First-principles data

Compound	Symmetry	Case	Functional	Remark	Result
indium gallium zinc oxide (InGaZnO₄)	P2/m, no. 10	W–vacancy defect pair (W_In–V_In), Ga and Zn ordered in rows, charge +1, spin 1/2, on the In site with 6 O at a mean 2.19 Å and the In site with 6 O at a mean 2.19 Å, about C1 symmetry, nucleus: Ga with 5 O at 1.87 to 2.16 Å, 4.78 Å from the atom with the most spin	DD-PBE0 on HSE06 geometries	-	CQ(⁶⁹Ga) 7.81 MHz; spin-up minus spin-down electron count in the atom's Voronoi cell 0.000 electrons
an As dangling bond (backed by one As, one Ga and one In) near the interface of Al2O3 on As-terminated In0.5Ga0.5As(001)	-	1.4 Å into the In0.5Ga0.5As from interface 2, the lower As-terminated (001) face of In0.5Ga0.5As against Al2O3, total charge 0, reaction: As• + NH3 → As-NH2 + H	HISS + transition-state theory with a kT/h prefactor	one path at one site in one model; the bonds that change differ from those named; the released atom ends up bonded, not free; the products have a lower arrangement; not checked against measurements	log10 k_−1 (k_−1 in s⁻¹, reverse step, ZPE-corrected) at 125 °C 7.2; log10 k_−1 (k_−1 in s⁻¹, reverse step, ZPE-corrected) at 400 °C 9.7
aqueous Si(SiH₃)(OH)₂-SiH₃ + H2O reaction assisted by NH₃ (Si–Si cleavage in a cluster model of silicon)	-	1 M etchant, 3 more waters treated explicitly, associative channel	LC-ωPBE-D3(BJ)/SMD//B3LYP-D4	this method missed its lab check	G_rel of the reactant complex (RC) at 25 °C, with the infinitely separated reactants set to zero 12.3 kJ/mol; activation free energy ΔG‡ from the isolated reactants to TS1 at 25 °C (H transfer with formation of the Si-O bond) 50.7 kJ/mol; G(adduct intermediate) − G(separated reactants) at 25 °C 43.7 kJ/mol; Gibbs energy ΔG of the post-reactive complex relative to the reactants at infinite separation (25 °C) -79.0 kJ/mol
reaction SiCH3* → CH3* + Si* on Si-terminated tetragonal MoSi2(112)	-	-	harmonic transition-state theory on rev-vdW-DF2	this method missed its lab check on barriers; the surface itself rearranges	log10 k_fwd (s⁻¹) at 200 °C 2.2; log10 k_fwd (s⁻¹) at 300 °C 4.1; log10 k_fwd (s⁻¹) at 400 °C 5.4
substitutional defect S_Sn in an unsupported 1T-SnS₂ sheet one monolayer thick	-	-	HSE	such sites, shapes and spins missed their lab check	N_↑ − N_↓ (q = +2) 0.0 μ_B; N_↑ − N_↓ (q = +1) 1 μ_B; N_↑ − N_↓ (q = 0) 0.0 μ_B; N_↑ − N_↓ (q = -1) 1 μ_B; N_↑ − N_↓ (q = -2) 0.0 μ_B
regular Si-N bond near the interface of Si3N4 on Si(001)	-	0.5 Å into the Si from interface 1, total charge 0, reaction: Si-N + H2O → Si-OH + H-N	r²SCAN	one path at one site in one model; the start is hardly a minimum; not checked against measurements	IS energy referenced to the separated reactants, neutral site and gas-phase H₂O 0.67 eV
aluminium nitride (AlN)	P6₃mc, no. 186	ordered alloy with C substituting for 1 of 8 Al atoms, wurtzite-type, uncharged Al₇CN₈ cell in space group P3m1, [0001] tensile loading with all other stresses relaxed to zero	GGA-PBEsol	not checked against measurements; earlier instabilities weren't tested	relative change in theoretical tensile strength σth vs. the pure host -33.5 %
germanium (100) surface, 2×1 dimer reconstruction, with one hydrogen atom on each dimer atom	-	BCl3 adsorbed, at a gas pressure of 10 Pa, in a 1.28 nm² simulation cell	transition-state theory on optB88-vdW//r²SCAN+rVV10	not checked against measurements	base-10 logarithm of the equilibrium fractional coverage of the intact adsorbate at 250 °C, without reactions -9.1
Hf₀.₅Zr₀.₅O₂ in the tetragonal P42/nmc phase with 6.25% lanthanum and 6.25% tantalum substitution on the cation sublattice	-	σ = 0, single SQS configuration, Hf₁₄Zr₁₄La₂Ta₂O₆₄	LDA	the same calculation in r2SCAN+rVV10 missed its lab check	energy difference from the polar Pca2_1 phase, E − E(Pca2_1) 13.9 meV per formula unit
aqueous conversion of [Zn(NH2OH)2(H2O)4]²⁺ (octahedral, singlet, ligand bound by 1 O on N and 1 amine N, protonated at O on N and amine N) to [Zn(NH2OH)2(H2O)4]²⁺ (octahedral, singlet, ligand bound by 1 O on NH and 1 amine N, protonated at O on N and coordinated O on N)	-	ligand, in any protonation state: hydroxylamine	LC-ωPBE-D3(BJ)/SMD//B3LYP-D4 with no outer waters	not checked against measurements; a structure keeps a stray imaginary mode	ΔG°(25 °C) 24.3 kJ/mol
cyclo[CH(O)CHCHCHCH]* → C5H5* + O* on the Mo(321) surface	-	-	harmonic transition-state theory on RPBE//rev-vdW-DF2	-	log10 k_fwd (s⁻¹) at 200 °C 10.8; log10 k_fwd (s⁻¹) at 300 °C 11.3; log10 k_fwd (s⁻¹) at 400 °C 11.6; log10 kb (s⁻¹ per site, unit coverages) at 300 °C -7.8
a-GaZnO (Ga:Zn = 1:5)	-	O atom (bonded to 2 Ga and 1 Zn; 3.36 Å from the defect) at an O vacancy (charge 0; the missing O was bonded to 1 Ga and 3 Zn; nearest metals Zn at 1.3 Å, Zn at 1.6 Å, Zn at 1.8 Å, Ga at 2.3 Å and Zn at 3.3 Å)	r²SCAN	such values missed their lab check; a learned potential made the glass	¹⁷O QCC (C_Q) 4.09 MHz; η (EFG) 0.18
the reaction CHC(CH)N* → CHCCH* + N* on Si-terminated CoSi2(111)	-	-	harmonic transition-state theory on rev-vdW-DF2	this method missed its lab check on barriers; the surface itself rearranges; a much lower path may exist	log10 k_fwd (s⁻¹) at 200 °C -4.5; log10 k_fwd (s⁻¹) at 300 °C -1.3; log10 k_fwd (s⁻¹) at 400 °C 1.0; log10 kb (s⁻¹ per site, unit coverages) at 300 °C 7.3
hydroxylated monoclinic HfO2(-111), with 2.3 terminal OH and 2.3 bridging OH per nm²	-	Hf atom (in C12H27HfO3; bonded to 3 O, and to 2 O of the surface) of the adsorbed product of the step O-H* + Hf(OtBu)4 → O-Hf(OtBu)3* + tBuOH, coverage 0.76 per nm²	PBEsol ΔSCF on r²SCAN+rVV10 geometries	not checked against measurements; the product may have lower forms; less sure for a transition metal in a compound	core-level Hf 4f7/2 binding-energy shift (relative to Hf bonded to 4 O in gaseous Hf(OtBu)4) 0.25 eV
copper (Cu)	Fm3̄m, no. 225	pair of substitutional ruthenium (replacing copper) and interstitial oxygen atoms, separated by 4.08 Å, 1 host atom adjacent to both, 6 Cu around O, 108-site supercell	r²SCAN	-	relaxation volume change ΔV_rel on pairing 0.0 Å^3; max. displacement of a matrix atom 0.21 Å; net Bader charge of ruthenium -0.25 e; d_min(Ru-Cu) 2.50 Å; displacement of Ru from the ideal lattice site 0.05 Å; net Bader charge of oxygen -1.14 e
polar o-HfO₂ with 6.25% of the cations replaced by Ce	-	(111) film with εxx = εyy = 0% in the film plane, one Hf₃₀Ce₂O₆₄ SQS supercell, all polar units switched together via the tetragonal phase	HSE06 on r²SCAN+rVV10 geometries	-	calculated VBM–CBM gap (at the transition state) 4.20 eV
ZrO₂ in the tetragonal P42/nmc phase with 6.25% yttrium and 6.25% tantalum substitution on the cation sublattice	-	on a (001) polar-phase template at 0% epitaxial strain, in its own energetically favored orientation, one Zr₂₈Y₂Ta₂O₆₄ quasirandom configuration	HSE06 on r²SCAN+rVV10 geometries	not checked against measurements	ΔE_HOMO relative to the polar Pca2_1 film, aligned at the anions -0.16 eV; ΔEC relative to the polar Pca21 film (aligned at the anions) 0.13 eV
W2N	I41/amd	Cu migration by the interstitial mechanism	r²SCAN	-	q_Bader(Cu) at the transition state -0.57 e; μ(Cu) at the transition state 0.0 μ_B; relaxation volume at the saddle point 21.0 Å^3; minimum Cu-W distance at the transition state 2.10 Å; minimum Cu-N distance at the transition state 2.55 Å
the aqueous cleavage of the In-O bond of In(OH)2(H2O)-OIn(OH)2(H2O) (a cluster model of In2O3) by HO2⁻ (keeping its O-O bond)	-	3 further explicit waters, etchant at 1 mol/L, a path on which the metal first binds the new group	ωB97M-V/SMD//B3LYP-D4	this method missed its lab check; the metal has fewer neighbors than in many solids, so may react far more easily than its film; the metal may hold too few waters; ωB97M-V's barriers on metals are below measured ones; forms with a further bridge, which can be much lower, were left out	Δ‡G at 25 °C (greatest increase from the reactants or any preceding local minimum) 40.1 kJ/mol; base-10 logarithm of the per-bond Eyring rate in s⁻¹ at 25 °C and an etchant concentration of 1 mol L⁻¹ 5.8
aqueous oxidation of the Si-Si bond of Si(OSiH3)2(SiH3)-SiH3 (a cluster model of silicon under its native oxide) by H2O2	-	stepwise oxidation mechanism, 3 additional explicit waters, etchant concentration 1 mol/L	ωB97M-V/SMD//B3LYP-D4	this method missed its lab check; the change with temperature is unreliable	Δ‡G at 80 °C (greatest increase from the reactants or any preceding local minimum) 114.4 kJ/mol; base-10 logarithm of the per-bond Eyring rate in s⁻¹ at 80 °C and an etchant concentration of 1 mol L⁻¹ -4.1
solid Hf(C8H8F3)2Cl2 (C8H8F3 has SMILES FC(F)(F)CC[c-]1cccc1)	-	molecular crystal, space group C2/c, 2 formula units per primitive cell, hypothetical packing copied from the Zr analogue	rev-vdW-DF2	-	average Hf–Cl bond length 2.427 Å; average Hf–C bond length 2.496 Å; shortest intermolecular Cl···H distance 2.59 Å; shortest intermolecular F···H distance 2.47 Å; shortest intermolecular C···H distance 2.92 Å; shortest intermolecular Hf···F distance 4.02 Å
R3m-phase InGaZnO₄ doped on the In site at Sn/(Sn + In) = 11.1 at.% (1.4×10²¹ Sn atoms/cm³)	-	layered Ga/Zn ordering, periodically repeated neutral impurities, r2SCAN lattice of the pure host crystal, spin-orbit coupling not included	TASK on r²SCAN geometries	not checked against measurements	εF − εc for the undoped host with a jellium background at matched electron concentration 1.262 eV
monoclinic (P21/c) ZrO2 with Y on 6.25% of the cation sites, compensating vacancies on 1.56% of the O sites and uncompensated vacancies on 3.12% of the O sites	-	stress-free, one quasi-random Zr30Y2O61 cell	HSE	not checked against measurements	mean static dielectric constant at fixed strain 18.9; tr(ε∞)/3 4.76; ε_min^S (static, smallest principal value) 16.4; middle principal static relative permittivity at fixed strain 19.3; highest principal component of the static clamped-strain permittivity 21.2
alpha-Si3N4	P31c	Ge on Si's site, on the 6c site with 4 N neighbours at a mean 1.74 Å	G0W0@r²SCAN + r²SCAN relaxation energies	the host's gap may be too narrow; not converged with the cell's size; not checked against measurements	(0/2−) defect level above the top of the valence band 5.36 eV